Relaxed structures from a DFT study of the reaction Si2Cl6* → 2 SiCl3* on Ni/Si-terminated NiSi(111) precovered with 2.6 PF3 per nm²

They can include metastable forms and reference structures, such as a clean host or a free molecule. Learned potentials proposed many of the starting structures, and made any amorphous part.

A slab (F9Ni42P3Si48), relaxed in rev-vdW-DF2 with the first 51 atoms held:
102
Lattice="12.2077 0 0 -3.6401 9.4845 0 0 0 30" pbc="T T F"
Si 10.925 0.632 6
Si 5.643 3.794 6
Si 0.36 6.955 6
Ni 10.224 2.833 6.214
Ni 4.942 5.995 6.214
Ni -0.341 9.156 6.214
Si 5.426 0.475 6.349
Si 0.144 3.637 6.349
Si 7.069 6.798 6.349
Si 1.746 1.488 6.425
Si 8.671 4.65 6.425
Si 3.389 7.811 6.425
Ni 3.874 2.291 6.56
Ni -1.409 5.453 6.56
Ni 5.516 8.614 6.56
Si 8.455 1.331 6.774
Si 3.172 4.492 6.774
Si -2.11 7.654 6.774
Ni 6.365 2.25 7.511
Ni 1.083 5.412 7.511
Ni 8.008 8.573 7.511
Ni -0.119 1.743 7.78
Ni 6.806 4.905 7.78
Ni 1.523 8.066 7.78
Si 9.998 2.662 8.517
Si 4.716 5.824 8.517
Si -0.567 8.985 8.517
Ni 2.372 1.702 8.731
Ni 9.297 4.863 8.731
Ni 4.015 8.025 8.731
Si 6.102 0.357 8.942
Si 4.499 2.505 8.866
Si 0.82 3.518 8.942
Si -0.783 5.667 8.866
Si 7.745 6.68 8.942
Si 6.142 8.828 8.866
Ni 8.229 1.16 9.077
Ni 2.947 4.321 9.077
Ni -2.336 7.483 9.077
Si 0.603 0.2 9.291
Si 7.528 3.361 9.291
Si 2.246 6.522 9.291
Ni 10.721 1.119 10.028
Ni 5.438 4.28 10.028
Ni 0.156 7.441 10.028
Ni 4.236 0.612 10.296
Ni -1.046 3.773 10.296
Ni 5.879 6.934 10.296
Si 2.147 1.531 11.033
Si 9.072 4.692 11.033
Si 3.789 7.854 11.033
Ni 6.72 0.561 11.215
Ni 1.437 3.722 11.216
Ni 8.362 6.884 11.216
Si 8.864 1.375 11.392
Si 5.164 2.378 11.446
Si 3.582 4.536 11.392
Si -0.119 5.54 11.444
Si -1.701 7.699 11.392
Si 6.806 8.702 11.443
Ni 0.383 0.001 11.564
Ni 7.308 3.163 11.565
Ni 2.025 6.324 11.563
Si -0.322 2.221 11.857
Si 6.603 5.382 11.857
Si 1.321 8.544 11.856
Ni 2.866 0.001 12.582
Ni 9.79 3.162 12.582
Ni 4.507 6.323 12.581
Ni 3.263 2.651 12.797
Ni -2.019 5.812 12.796
Ni 4.905 8.975 12.798
Si 6.544 0.361 13.589
Si 1.262 3.521 13.59
Si 8.191 6.681 13.591
Ni 5.716 2.564 13.658
Ni 0.434 5.725 13.657
Ni 7.362 8.887 13.655
Si 0.925 0.081 13.903
Si 7.847 3.24 13.903
Si 2.563 6.401 13.9
Si 9.447 1.254 13.974
Si 4.164 4.415 13.974
Si -1.116 7.577 13.974
Ni -0.538 1.956 14.196
Si -1.151 4.248 14.246
Ni 6.387 5.117 14.198
Si 5.78 7.408 14.238
Ni 1.107 8.28 14.195
Si 4.129 1.089 14.251
P -0.481 2.001 16.305
P 6.45 5.162 16.306
P 1.175 8.328 16.304
F 0.648 2.846 17.016
F 7.583 6.004 17.014
F 2.301 9.185 17.005
F 11.954 0.64 17.072
F 6.673 3.802 17.074
F 1.42 6.97 17.072
F 10.497 2.511 17.157
F 5.223 5.68 17.158
F -0.053 8.828 17.163
